DFT results

We ran r2SCAN+U on SrCo3P3O12 [Imma] (at 600 K) and found that its frequency below which phonons contribute 50% of κL in 100 nm grains is 75 1/cm and its frequency below which phonons contribute 90% of κL in 100 nm grains is 338 1/cm.

We ran r2SCAN+U on Li2Mn(SO4)2 [P21/c] (at 300 K) and found that its frequency below which phonons contribute 50% of κL in 100 nm grains is 63 1/cm and its frequency below which phonons contribute 90% of κL in 100 nm grains is 168 1/cm.

When ZnNiPt2O6 (zinc nickel platinum oxide) [Cmmm] (at 600 K) is calculated with r2SCAN+U, the frequency below which phonons contribute 50% of κL in 100 nm grains is 121 1/cm and the frequency below which phonons contribute 90% of κL in 100 nm grains is 382 1/cm.

When MnBaPF [P4/nmm] (at 300 K) is calculated with DFT-r2SCAN, the frequency below which phonons contribute 50% of κL in 100 nm grains is 75 1/cm and the frequency below which phonons contribute 90% of κL in 100 nm grains is 186 1/cm.

When scheelite-type lutetium orthovanadate (at 600 K) is calculated with DFT-r2SCAN, the frequency below which phonons contribute 50% of κL in 100 nm grains is 78 1/cm and the frequency below which phonons contribute 90% of κL in 100 nm grains is 373 1/cm.

When Zn2Te3O8 [C2/c] (at 300 K) is calculated with DFT-r2SCAN, the frequency below which phonons contribute 50% of κL in 100 nm grains is 47 1/cm and the frequency below which phonons contribute 90% of κL in 100 nm grains is 276 1/cm.

When ZnCaSbF [P4/nmm] (at 300 K) is calculated with DFT-r2SCAN, the frequency below which phonons contribute 50% of κL in 100 nm grains is 53 1/cm and the frequency below which phonons contribute 90% of κL in 100 nm grains is 201 1/cm.

We ran DFT-r2SCAN on CaGeIrO6 [P-31c] (at 300 K) and found that its frequency below which phonons contribute 50% of κL in 100 nm grains is 85 1/cm and its frequency below which phonons contribute 90% of κL in 100 nm grains is 175 1/cm.